DFT results

BeZn₂S₃ [Imm2, #44] by r2SCAN meta-GGA → minimum optical phonon frequency ω_min at the Γ point (imaginary modes negative) 94.48 cm-1, mean high-frequency relative permittivity 5.291, polarization-averaged long-wavelength refractive index 2.300
TaNi₅ [Cmmm, #65], -1.5% biaxial strain parallel to (001) by EAM (force field) → strain energy per atom 4.341 meV per atom, average in-plane stress (tensile positive) -4.114 GPa
Zn2CdO3 [Immm] by MACE-MPA-0 (machine-learned potential) → formation energy from the elements -0.83 eV/atom
HfZr2TiO8 [P-42m], +1% biaxial strain in the (100) plane, other dimensions held by DFT (PBEsol) → static dielectric constant κ 32.2
AlScIrPt [F4̄3m, #216] by DFT (PBEsol) (remark: doubtful: the cell is unstable against strain in DFT) → elastic stiffness constant C11 130.1 GPa, elastic stiffness constant C12 221.6 GPa, elastic stiffness constant C44 86.63 GPa
Na₂Li₂BaP₂ [R3̄m, #166] by SG4 (remark: doubtful) → mean high-frequency relative permittivity 8.358, polarization-averaged long-wavelength refractive index 2.891
B2NP [P3m1] by DFT (PBEsol) (remark: without LO-TO splitting) → highest-frequency Γ mode without LO–TO splitting 977 cm-1
In₄BSb₅ [Imm2, #44], +1% biaxial strain parallel to (001) by HSE03 → mean density of states in a window of roughly ±0.2 eV centred on E_F 0.016 states/eV per atom, strain energy per atom 1.439 meV per atom, average in-plane stress (tensile positive) 0.733 GPa
CuAu2Zn [P4mm] by r2SCAN+rVV10 → mean atomic volume 15.0 Å³ per atom
KH [R3m, #160] by HSE06 hybrid DFT → calculated bandgap 4.33 eV
PdAuCuSn2 [P3m1] by r2SCAN+rVV10 → mean atomic volume 18.9 Å³ per atom
ordered Zr₀.₅Ti₀.₅N [C2/m, #12] by SevenNet-0 (machine-learned potential) → mean atomic volume 11.1 Å³ per atom